Computed values

At the r²SCAN level, Ge$_6$SiSn$_5$ (P3m1, trigonal) (-2% (0001) biaxial strain) shows an electronic density of states near the Fermi level (within about 0.4 eV) of 0.065 states/eV per atom, a strain energy of 10.23 meV atom⁻¹ and a mean in-plane stress (negative in compression) of -2.935 GPa.